We ran r2SCAN on Ca2Zn3AlGe4 (space group P-4m2) and found that its bulk modulus K is 68 GPa.